With r²SCAN+rVV10, we obtain for Hf(CN2)2 in P2/c, monoclinic a crystallographic density Dx of 4.67 g cm⁻³ and an E_coh of 6.48 eV per atom. With r2SCAN meta-GGA, we obtain for CaInAl in Pnma, orthorhombic a crystallographic density Dx of 4.07 g cm⁻³, an E_compound − E_competing phases of 52 meV per atom, an E_coh of 3.12 eV per atom and a N(EF) of 0.30 per eV per atom. With r²SCAN+rVV10, we obtain for NbTcO6 in R3, rhombohedral a crystallographic density Dx of 4.65 g cm⁻³, an E_compound − E_competing phases of 89 meV per atom and an E_coh of 5.79 eV per atom. With r²SCAN+rVV10, we obtain for Tl2GeCl4 in Aea2, orthorhombic a crystallographic density Dx of 5.02 g cm⁻³, an E_compound − E_competing phases of 33 meV per atom and an E_coh of 3.10 eV per atom. Calculations on HfOsBe2 in Fm-3m, cubic with r2SCAN meta-GGA yield a crystallographic density Dx of 12.79 g cm⁻³, an E_compound − E_competing phases of 336 meV per atom, an E_coh of 5.77 eV per atom and a N(EF) of 0.56 per eV per atom. Calculations on TlTa2Te4 in R-3m, rhombohedral with r²SCAN+rVV10 yield a crystallographic density Dx of 8.86 g cm⁻³, an E_compound − E_competing phases of 71 meV per atom, an E_coh of 4.49 eV per atom and a N(EF) of 0.59 per eV per atom. With r²SCAN+rVV10, we obtain for Ca5Au4Te3 in P-3m1 a crystallographic density Dx of 6.86 g cm⁻³, an E_compound − E_competing phases of 49 meV per atom, an E_coh of 4.10 eV per atom and a N(EF) of 0.17 per eV per atom. Calculations on AlAsO4 in P2/c, monoclinic with r2SCAN meta-GGA yield a crystallographic density Dx of 5.22 g cm⁻³, an E_compound − E_competing phases of 33 meV per atom and an E_coh of 5.11 eV per atom. Experiment gives AlAsO4 (P3121) a density of 3.25 g/cm³.